Computed values

Ni3HgAl2 (P4/mmm); HSE06; calculated band gap: 0.00 eV
BaPb6 (Cmcm); PET-OMAD-S (machine-learned potential) (remark: without LO-TO splitting); highest zone-center phonon frequency: 106 cm⁻¹
CsKInBi (R3m); PBEsol; hole mass (harmonic mean over directions): 0.628 m_e
Pb4SnSe3Te2 (R-3m); optB88-vdW; calculated smallest direct gap: 0.376 eV
carbonyl sulfide (R3m); r2SCAN+D3(BJ); calculated band gap: 5.11 eV
LaFe4Al8 (I4/mmm), without spin polarization; r2SCAN-L; density of states within about 0.4 eV of the Fermi level: 0.985 states/eV per atom
Hf2PtS2Se4 (Cm), [001] axis strained by +2%, remaining dimensions unchanged; GW (G0W0 from PBEsol); calculated smallest direct gap: 1.614 eV
UFeGa5 (P4/mmm); mBEEF (remark: doubtful); density of states within about 0.2 eV of the Fermi level: 0.759 states/eV per atom; spin polarisation near the Fermi level: 29.54 %; largest spin moment on one atom: 2.007 μB
GdY3Cu2O8 (Amm2), [010] axis strained by +2%, remaining dimensions unchanged; PBEsol; calculated band gap: 0.00 eV
Al8P5As3 (Amm2); DD-r2SCANH; calculated band gap: 2.35 eV
scandium oxyorthosilicate (Pnma); LAK (remark: doubtful: it includes the strain energy of another functional's geometry); formation energy: -3.58 eV per atom
MoPtSe2Te2 (Cm); mBEEF; density of states within about 0.2 eV of the Fermi level: 0.554 states/eV per atom